Task: estimate the r2SCAN + one-dimensional multiphonon theory with HSE06 coupling result for a silicon interstitial next to a substitutional bismuth atom (Siᵢ–Bi(Si)) in diamond cubic Si in Fd3̄m (net spin 0 μB at charge +1 and 1 μB at charge 0, in a metastable form at charge +1) (remark: it has rearranged away from the named sites; other routes probably dominate; such values missed their lab check badly, and real capture can be far faster).
Answer: hole capture cross section by direct multiphonon emission at 300 K for the defect in charge state 0 2.2e-17 cm²